Calculations on the Cu_Al + H_i defect complex in aluminum (Al) (space group #225) (108-site supercell) with PBEsol on rescaled r2SCAN geometries (remark: not checked against measurements; takes r2SCAN's k-mesh correction, which is too large for this functional; only an order of magnitude, with no vibrational entropy) yield a log10 of the equilibrium pairing constant (the pairs' concentration over the product of the lone atoms', all per host atom, in dilute solution at 100 °C) of 1.9 and a log10 of the equilibrium pairing constant (the pairs' concentration over the product of the lone atoms', all per host atom, in dilute solution at 400 °C) of 1.7.
With PBEsol on rescaled r2SCAN geometries, we obtain for the W_Cu + O_i defect complex in copper (Cu) (space group #225) (108-site supercell) (remark: not checked against measurements; only an order of magnitude, with no vibrational entropy) a log10 of the equilibrium pairing constant (the pairs' concentration over the product of the lone atoms', all per host atom, in dilute solution at 100 °C) of 10.2 and a log10 of the equilibrium pairing constant (the pairs' concentration over the product of the lone atoms', all per host atom, in dilute solution at 400 °C) of 6.0.